First-principles data

DD-PBE0 on HSE06 geometries predicts that a Fe interstitial (Feᵢ) in beta-silicon nitride (space group No. 176) (charge -2, spin 1, about Cs symmetry, nucleus: N with 3 Si at 1.70 to 1.89 Å and 1 Fe at 2.37 Å, 2.37 Å from the atom with the most spin, mean of 2 alike) has an isotropic hyperfine parameter A_iso of ¹⁴N of 1.47 MHz, a ¹⁴N anisotropic hyperfine constant b (A∥ = a + 2b) of 1.39 MHz, a ¹⁴N nuclear quadrupole coupling constant of -1.70 MHz and a spin density integrated over the atom's Voronoi cell of 0.005 electrons.
HSE06 predicts that interstitial Al in wurtzite AlN (space group P63mc) (charge 0, spin 1/2, about Cs symmetry, nucleus: N with 4 Al at 1.85 to 1.90 Å, 3.65 Å from the atom with the most spin) has an isotropic hyperfine parameter A_iso of ¹⁴N of 29.6 MHz, a ¹⁴N anisotropic hyperfine constant b (A∥ = a + 2b) of 2.66 MHz, a ¹⁴N nuclear quadrupole coupling constant of -0.40 MHz, an EFG asymmetry parameter η of 0.19, a spin density integrated over the atom's Voronoi cell of 0.066 electrons and a s-orbital spin population in the atom's PAW sphere of 0.010 electrons.
HSE06 predicts that a substitutional C atom complexed with a N interstitial (C_{Si}–Nᵢ) in silicon-I (charge 0, spin 1/2, about C1 symmetry, nucleus: N with 3 Si at 1.73 to 1.79 Å, part of the defect, 1.73 Å from the atom with the most spin) has an isotropic hyperfine parameter A_iso of ¹⁴N of 6.36 MHz, a ¹⁴N anisotropic hyperfine constant b (A∥ = a + 2b) of 1.01 MHz, a ¹⁴N nuclear quadrupole coupling constant of -2.52 MHz, an EFG asymmetry parameter η of 0.69, a spin density integrated over the atom's Voronoi cell of 0.021 electrons and a s-orbital spin population in the atom's PAW sphere of 0.002 electrons.
PBEsol on HSE06 geometries gives a native N interstitial complexed with a native N interstitial (Nᵢ–Nᵢ) in α-gallium nitride (charge +1, spin 1/2, about C1 symmetry, nucleus: N with 1 N at 1.40 Å and 3 Ga at 1.94 to 2.01 Å, 1.4 Å from the atom with the most spin) an isotropic hyperfine parameter A_iso of ¹⁴N of -0.71 MHz, a ¹⁴N anisotropic hyperfine constant b (A∥ = a + 2b) of 2.43 MHz, a ¹⁴N nuclear quadrupole coupling constant of 3.98 MHz and a spin density integrated over the atom's Voronoi cell of 0.044 electrons.
HSE06 gives F incorporated on the O sublattice complexed with N incorporated on the O sublattice (F_{O}–N_{O}) in bixbyite indium(III) oxide (charge +1, spin 1/2, about C1 symmetry, nucleus: N with 4 In at 2.11 to 2.54 Å, part of the defect and with the most spin) an isotropic hyperfine parameter A_iso of ¹⁴N of 23.9 MHz, a ¹⁴N anisotropic hyperfine constant b (A∥ = a + 2b) of 37.2 MHz, a ¹⁴N nuclear quadrupole coupling constant of 5.30 MHz, an EFG asymmetry parameter η of 0.15, a spin density integrated over the atom's Voronoi cell of 0.859 electrons and a s-orbital spin population in the atom's PAW sphere of 0.019 electrons.
PBEsol on HSE06 geometries gives an O antisite on the N site complexed with a N vacancy (O_{N}–V_{N}) in sinoite (disilicon dinitride oxide) (charge +1, spin 1/2, about C1 symmetry, nucleus: N with 3 Si at 1.71 to 1.74 Å, 4.7 Å from the atom with the most spin) (remark: this charge is never the stable one) an isotropic hyperfine parameter A_iso of ¹⁴N of 12.1 MHz, a ¹⁴N anisotropic hyperfine constant b (A∥ = a + 2b) of 3.15 MHz, a ¹⁴N nuclear quadrupole coupling constant of -1.77 MHz and a spin density integrated over the atom's Voronoi cell of 0.061 electrons.
DD-PBE0 on HSE06 geometries predicts that O incorporated on the N sublattice (O_{N}) in c-boron nitride (charge 0, spin 1/2, about Td symmetry, nucleus: N with 4 B at 1.56 to 1.57 Å, 2.98 Å from the atom with the most spin, mean of 6 alike) (remark: this charge is never the stable one; may not be the lowest state of this charge; not fully relaxed; the cell is far too small for this state) has an isotropic hyperfine parameter A_iso of ¹⁴N of 14.6 MHz, a ¹⁴N anisotropic hyperfine constant b (A∥ = a + 2b) of -0.02 MHz, a ¹⁴N nuclear quadrupole coupling constant of -0.03 MHz and a spin density integrated over the atom's Voronoi cell of 0.004 electrons.